Crystal  System  Theory  Remark  Result
ligand redistribution NbBr5(g) + Al(CH3)3(g) → Nb(CH3)Br4(g) + Al(CH3)2Br(g)  -  PBE0-D3(BJ)//ωB97X-D3(BJ)  not checked against measurements; one step's saddle wasn't found in DFT  relative enthalpy ΔH of the singlet TS in step 2 of 2 at 298 K (separated reactants as zero) -56.5 kJ mol⁻¹
wz-Al0.75Sc0.25N:Mg,Si with 8.33% Mg and 8.33% Si as percentages of all cation sites  stress-free, one quasi-random Al28Sc12Si4Mg4N48 cell  r2SCAN meta-GGA  the same calculation in r2SCAN+rVV10 missed its lab check  high-frequency relative permittivity ε∞ perpendicular to c 4.79; ε∞ (E ∥ c) 5.03